Within RPBE//rev-vdW-DF2, NiI adspecies on the Si termination of NiSi₂(111) (remark: the same calculation in rev-vdW-DF2 missed its lab check) is found to have a formation energy (against Ni(s), HI(g) and H2(g)) of -1.47 eV. Cu in an interstitial position in m-HfO₂ (net spin moment: 0 μB for charge +3, 1 μB for charge +2) was studied in HISS, where its mass-weighted displacement ΔQ between the charge states (+3/+2) equals 1.97 amu^½ Å and its largest displacement of an atom between the charge states (+3/+2) equals 0.11 Å.